Si (space group Fd-3m), V on Si's site at the intrinsic stacking fault on (111), charge +1 by HSE06 on r2SCAN geometries (remark: not checked against measurements; the charge may not stay on the guest; the cell has no gap, so the charge may not stay on the guest) → segregation energy at the site closest to the fault plane (negative = bound) 0.008 eV, segregation energy at the lowest-energy site near the fault (negative = bound) -0.002 eV